DFT results

formula  symmetry  method  result
monoclinic Pd$_{7}$Er$_{3}$P$_{4}$  C2/m  r2SCAN  avg. Bader vol. (Er) 14.5 Å3; avg. Bader vol. (Pd) 16.8 Å3; avg. Bader vol. (P) 16.8 Å3
orthorhombic Hf$_{7}$B$_{6}$C$_{3}$  Cmmm  r2SCAN  avg. Bader vol. (Hf) 11.9 Å3; avg. Bader vol. (B) 10.2 Å3; avg. Bader vol. (C) 14.1 Å3
Zr5HgIn4  P4/mmm  r2SCAN  avg. Bader vol. (Zr) 18.1 Å3; avg. Bader vol. (Hg) 25.6 Å3; avg. Bader vol. (In) 25.4 Å3
tetragonal InPtNi$_{2}$  I$\bar{4}$m2  r2SCAN  avg. Bader vol. (Ni) 11.7 Å3; avg. Bader vol. (Pt) 18.9 Å3; avg. Bader vol. (In) 13.8 Å3
Mo2Ni5Pt2  C2/m  r2SCAN  avg. Bader vol. (Mo) 12.6 Å3; avg. Bader vol. (Ni) 10.9 Å3; avg. Bader vol. (Pt) 17.0 Å3
hexagonal InHo$_{2}$  P6$_{3}$/mmc  r2SCAN  avg. Bader vol. (Ho) 21.5 Å3; avg. Bader vol. (In) 39.3 Å3
Na2Ag2PuTe4  C2/m  r2SCAN+rVV10  avg. Bader vol. (Na) 10.5 Å3; avg. Bader vol. (Ag) 21.5 Å3; avg. Bader vol. (Pu) 21.8 Å3; avg. Bader vol. (Te) 42.0 Å3
Ni3S2  Cmcm  r2SCAN  avg. Bader vol. (Ni) 9.9 Å3; avg. Bader vol. (S) 15.6 Å3
hexagonal In$_{3}$Au$_{2}$PtSc$_{3}$  P$\bar{6}$2m  r2SCAN  avg. Bader vol. (Sc) 11.7 Å3; avg. Bader vol. (Pt) 24.8 Å3; avg. Bader vol. (Au) 28.8 Å3; avg. Bader vol. (In) 20.9 Å3
tetragonal InPd$_{4}$La$_{2}$Ge$_{3}$  P$\bar{4}$m2  r2SCAN  avg. Bader vol. (La) 22.0 Å3; avg. Bader vol. (Pd) 20.8 Å3; avg. Bader vol. (In) 19.3 Å3; avg. Bader vol. (Ge) 18.5 Å3
Ca3Mg  P4/mmm  r2SCAN  avg. Bader vol. (Ca) 30.2 Å3; avg. Bader vol. (Mg) 59.0 Å3
tetragonal VSeI  I$\bar{4}$m2  r2SCAN+rVV10  avg. Bader vol. (V) 11.1 Å3; avg. Bader vol. (Se) 30.6 Å3; avg. Bader vol. (I) 36.3 Å3